| Crystal | Space group | System | Theory | Remark | Result |
|---|---|---|---|---|---|
| bare Cu(100) | - | ordered monolayer of the alcohol C10H5F17O (R-OH → RO* + ½ H2, R = 1H,1H,2H,2H-perfluorodecyl), 2.25 molecules per nm², 1 per cell | BEEF-vdW on rev-vdW-DF2 geometries | this kind of calculation missed its lab check; such changes were mostly too negative | work function difference (coated minus uncoated) -0.40 eV |
| decomposition of surface-bound CH3OH to surface-bound CH3O and H on Ir(111) with 7.8 coadsorbed Cl atoms per nm² | - | slab area 1.03 × 10⁻¹⁴ cm² per cell | RPBE//rev-vdW-DF2 | the layer rearranges into a higher form than its reference, and a lower one may exist; the search may have missed a lower arrangement of the layer | reverse activation energy relative to the separately adsorbed products 0.41 eV; transition-state level on the energy profile, with the gas-phase reactant as zero 1.89 eV; coverage-induced shift of the transition-state energy from its clean-surface value, both relative to the gas phase 1.12 eV |
| WSe2 (6L, AbA-BcB-AbA-BcB-CaC-AbA) | - | sites labeled bottom to top, uppercase for anions and lowercase for cations | HSE06 on r²SCAN+rVV10 geometries | not checked against measurements | zone-center VBM energy with the top-side vacuum level set to zero -5.309 eV; layer-resolved VBM weight (layer 1, numbered bottom to top) 1 %; layer-resolved VBM weight (layer 2, numbered bottom to top) 5 %; layer-resolved VBM weight (layer 3, numbered bottom to top) 14 %; layer-resolved VBM weight (layer 4, numbered bottom to top) 30 %; layer-resolved VBM weight (layer 5, numbered bottom to top) 37 % |
| bixbyite In2O3 | - | Be_{In} center, charge +1, spin 1, on the In site with 6 O at a mean 2.19 Å, about C1 symmetry, nucleus: Be with 3 O at 1.59 to 1.66 Å, part of the defect, 2.95 Å from the atom with the most spin | r²SCAN on HSE06 geometries | a lower, rearranged state exists | isotropic part of the beryllium-9 hyperfine coupling tensor 0.38 MHz; ⁹Be anisotropic hyperfine parameter b (A∥ = a + 2b) 0.17 MHz; ⁹Be quadrupole coupling constant 1.91 MHz; Voronoi atomic spin population ρ -0.006 electrons |
| Mo3Al intermetallic | Pm-3n, No. 223 | Ru_{Mo} center, element-rich limits at μ_i = μ_i(pure element) or where a vacancy formation energy reaches zero, other compounds neglected | optB86b-vdW on r²SCAN geometries | not checked against measurements | dissolution energy of Ru from bulk Ru (Mo-rich) 0.16 eV; dissolution energy of Ru from bulk Ru (Al-rich) -0.14 eV |
| NbB2 (niobium boride) | P6/mmm, No. 191 | migration of the tin interstitial | optB86b-vdW on r²SCAN geometries | not checked against measurements | barrier to migration parallel to the (001) plane 2.19 eV; upper-bound activation energy for migration in three dimensions 4.65 eV; solution energy at the highest saddle point, relative to bulk Sn 14.80 eV; true interstitial energy above the ground-state configuration on a host lattice site 0.70 eV; direct interstitial hopping barrier (no intermediate substitutional configuration) 4.02 eV |
| amorphous In-Zn mixed oxide with a molar In-to-Zn ratio of 2:1 | - | In atom (with a share of the trapped electrons; neighbours O at 2.10, 2.10 and 2.34 Å; H at 2.39 Å; nearest metal In at 2.78 Å; 1.41 Å from the defect) at an O vacancy holding one H (charge -1; as H on metal; the missing O was bonded to 2 In and 1 Zn; nearest metals In at 1.4 Å, In at 2.0 Å, Zn at 3.1 Å, Zn at 3.2 Å and In at 3.7 Å) | HSE06 on r²SCAN geometries | such values missed their lab check, which had only other elements; a learned potential made the glass; metals trap two of the electrons, and in HSE06 such forms are almost never as stable as charge +1; includes a lasting rearrangement of the glass | ¹¹⁵In quadrupolar coupling constant C_Q 339 MHz; EFG asymmetry parameter η 0.75 |
| aqueous complexation of [Zr(OH)2(H2O)6]²⁺ by C10H16N2O8 yielding [Zr(C10H14N2O8)(H2O)2]²⁺ + 6 H2O | - | ligand, in any protonation state: ethylenediaminetetraacetate | LC-ωPBE-D3(BJ)/SMD//B3LYP-D4 with no outer waters | not checked against measurements, and ωB97M-V/SMD's mean absolute error on binding constants is 9.3 log units | decadic logarithm of K_eq at 25 °C 25.2 |
| β-Ga2O3 | - | Mn_{Ga} center, charge -1, spin 5/2, on the Ga site with 6 O at a mean 2.00 Å, about Cs symmetry, nucleus: Ga with 4 O at 1.80 to 1.87 Å, 3.27 Å from the atom with the most spin, mean of 2 alike | DD-PBE0 on HSE06 geometries | - | C_Q(⁶⁹Ga) -19.9 MHz; Voronoi atomic spin population ρ 0.004 electrons |
| amorphous 1:2:1 indium-gallium-zinc oxide | - | O atom (of a hydroxyl; neighbours Ga at 1.90 Å (which has 4 O), Ga at 1.95 Å (5 O); H at 0.967 Å; 0.97 Å from the defect) at interstitial H (charge +1; as a hydroxyl; nearest metals Ga at 2.4 Å, Ga at 2.5 Å, Zn at 2.9 Å, In at 3.1 Å and Ga at 3.2 Å), broadening of 1 eV, energy axis shifted so the ZnO peak matches experiment | r²SCAN with a full core hole | such values missed their lab check; a learned potential made the glass | E_onset (O K-edge, σ = 0.25 Mb) 534.02 eV; centroid energy of the O K-edge absorption spectrum between 528 and 548 eV 539.52 eV; position of the 1st of 2 absorption peaks at the O K edge 536.9 eV; O K-edge NEXAFS peak energy (2nd peak out of 2) 542.2 eV |
| amorphous In-Ga-Zn oxide (In:Ga:Zn = 2:3:1) | - | In atom (with a share of the trapped electrons; neighbours O at 2.10, 2.10, 2.29, 2.42 and 2.51 Å; nearest metal In at 2.88 Å; 3.04 Å from the defect) at interstitial H (charge -1; as a hydroxyl; nearest metals Ga at 2.5 Å, In at 2.6 Å, In at 2.7 Å, In at 3.0 Å and In at 3.2 Å) | LAK ΔSCF on r²SCAN geometries | not checked against measurements; a learned potential made the glass; it may ionize in a larger cell; metals trap two of the electrons, and in HSE06 such forms are almost never as stable as charge +1; without the cell's charged background, about 0.2 eV higher per unit of positive charge | In 3d chemical shift in binding energy, referenced to the average of all In sites in the defect-free film -0.65 eV |
| O interstitial near the interfaces of a Hf0.5Zr0.5O2/SiO2/Si(001) gate stack | - | 1.9 Å into the amorphous Hf0.5Zr0.5O2 from interface 2, the first interface of SiO2 with Hf0.5Zr0.5O2, bonded to 2 Hf + 1 O at charge 0, bonded to 2 Hf + 1 Zr at charge -2 | r2SCAN meta-GGA | one site in one model; one charge is only metastable; the same calculation in HSE06 missed its lab check | thermodynamic charge-state transition energy (0/-2) from the top of the silicon valence band -1.74 eV |
| Mg- and W-codoped o-Hf0.5Zr0.5O2 (Pca2₁), Mg at 3.12% and W at 3.12% of the cation sublattice | - | zero stress, single Hf15Zr15MgWO64 SQS, homogeneous polarization switching via the tetragonal phase | DFT-LDA | not checked against measurements; the tetragonal structure is no minimum here, so the path may pass by others | polarization switching barrier 50.4 meV per formula unit; ΔE between final and initial polarization states, E_final − E_initial, with dopants kept on their original sites 0.3 meV per formula unit; half the switched polarization along c 56.2 μC/cm² |
| CH3CHI on the (111) surface of rhodium precovered with 5.0 iodine atoms per nm² | - | slab area 1.01 × 10⁻¹⁴ cm² per cell | optB88-vdW//rev-vdW-DF2 | the same calculation in rev-vdW-DF2 missed its lab check on clean surfaces | formation energy referenced to gas-phase CH4, HI and H2 1.22 eV |
| alpha-quartz SiO2 | P3221, No. 154 | Ge_{Si}-B_{Si} pair, μ_tot(q = -2) = 1 μB, μ_tot(q = -3) = 0 μB, q = -3 in a metastable atomic configuration | HISS | one charge is never the lowest (negative U); the pair isn't bound at some charges; an unsure charge correction; one vibration describes it poorly; such barriers missed their lab check, and real ones can be far lower | ΔE_b for electron capture, q = -2 (classical, from potential energy curves along the configuration coordinate) 0.44 eV; Marcus electron-capture barrier, q = -2 0.17 eV |
| (001)-oriented polar orthorhombic ZrO2 (space group Pca2_1) between short-circuited titanium-terminated TiN(111) electrodes | - | 8 cation planes thick, rock-salt TiN strained to fit the film, abrupt single-domain model, polarization counted from cubic fluorite, with 1 O removed for each outermost cation at its top interface, polarized toward the top interface, at the interface that the polarization points toward | r²SCAN+rVV10 | not checked against measurements; the film became distorted at an interface; the film reconstructed here | number of contacts per unit area between film Zr and electrode Ti atoms 27.5 per nm²; shortest contact distance between film Zr and electrode Ti atoms 2.89 angstrom; average Zr(film)–Ti(electrode) contact distance 3.28 angstrom |